First-principles data

Crystal; System; Theory; Interatomic distance of the newly created Cl-Zn bond in the reaction product [Å]; Interatomic distance of the newly created Si-O bond in the reaction product [Å]
pristine wurtzite ZnO(101̄0); "reaction SiCl3* → SiCl2* + Cl* (further dissociation; following Si2Cl6 → SiCl3* + SiCl3*; the grafted Si is bonded to one O of the surface; SiCl3 = trichlorosilyl), 1.34 nm² cell"; r²SCAN+rVV10; 2.36; 1.63